First-principles data

* V2O5·3H2O(0 0 1) surface (C2, #5): HSE06, with the vacuum from r2SCAN+rVV10 electron affinity by HSE06 at the most stable face 6.64 eV
* Ag2Nb3O7F3(0 1 0) surface (Cc, #9): HSE06, with the vacuum from r2SCAN+rVV10 electron affinity by HSE06 at the most stable face 4.83 eV
* Tl3LuInAlCl18 (P21212), (001) surface: HSE06, with the vacuum from r2SCAN+rVV10 electron affinity by HSE06 at the most stable face 6.76 eV
* HgAs2O6(10-12) surface (P-31m, #162): HSE06, with the vacuum from r2SCAN+rVV10 electron affinity by HSE06 at the most stable face 5.83 eV